Calculated properties

Task: estimate the PW91 result for In4AlGaPAs5 (space group Cm) (remark: doubtful: it includes the strain energy of another functional's geometry).
Answer: formation energy per atom -0.30 eV per atom

Task: estimate the optB88-vdW result for a 2D sheet of 24H-cadmium iodide (space group P3m1) (1 layer thick).
Answer: ionisation energy 6.51 eV

Q: What does r²SCAN give for the (110) facet of tantalum arsenide (space group I4_1md) (3.6-Å-thick slab)?
A: The surface energy γ is 1.83 J m-2.

Task: estimate the GGA-PBE result for neutral Hf on the Ti site (Hf(Ti)) in HfTiN (space group Pmn2_1) (calculated in a cell of 24 atoms).
Answer: average outward breathing displacement of the defect's nearest neighbours 0.062 Å and maximum host-atom displacement 0.077 Å